{"compound": "β-Si₃N₄ (0001) with surface densities of 6.0 nm⁻² for NH₂ and 6.0 nm⁻² for NH", "system": "C atom (in a molecule with no bond to the surface; bonded to 3 H and C; one of 4 alike) of intact adsorbed Si(OEt)4, adsorbed at an areal density of 0.67/nm²", "method": "PBEsol ΔSCF on r2SCAN+rVV10 geometries", "remark": "its lab check passed, but had no case like this", "core-level C 1s binding energy (from the vacuum level of the adsorbate-free surface, calibrated to one measured line) [eV]": 289.73}
{"compound": "clean (001) face of HfO₂ in the monoclinic phase", "system": "C atom (in C4H10Al; bonded to 3 H and C; one of 2 alike) of reacted AlEt3 (split into C4H10Al (on Hf and O) and C2H5 (on Hf)), adsorbed at an areal density of 0.95/nm²", "method": "PBEsol ΔSCF on r2SCAN+rVV10 geometries", "remark": "its lab check passed, but had no case like this; the surface is metastable, as it has a lower form; other products may be lower", "core-level C 1s binding energy (from the vacuum level of the adsorbate-free surface, calibrated to one measured line) [eV]": 289.76}
{"compound": "amorphous SiO2 with 2.1 OSiMe3 and 2.1 OH per nm²", "system": "C atom (in C11H20O2; bonded to 4 C; one of 2 alike) of reacted 2,2,6,6-tetramethyl-3,5-heptanedione (enol) (turned into C12H23O2 (with CH3 from the slab, on Si)), coverage 0.69 per nm²", "method": "PBEsol ΔSCF on r2SCAN+rVV10 geometries", "remark": "its lab check passed, but had no case like this; one small patch, and a learned potential made the glass; the surface is metastable, as it has a lower form; other products may be lower", "core-level C 1s binding energy (from the vacuum level of the adsorbate-free surface, calibrated to one measured line) [eV]": 289.64}
{"compound": "hydroxylated (0001) surface of α-Al₂O₃ with a bridging OH density of 15.3 nm⁻²", "system": "C atom (in C4H13AlN; bonded to 2 H, N and C) of the adsorbed product of the step O-H* + AlH3(NEtMe2) → O-AlH2(NEtMe2)* + H2, adsorbed at an areal density of 0.73/nm²", "method": "HSE06 ΔSCF on r2SCAN+rVV10 geometries", "remark": "its lab check passed, but had no case like this; the product may have lower forms", "core-level C 1s binding energy (from the vacuum level of the adsorbate-free surface, calibrated to one measured line) [eV]": 290.27}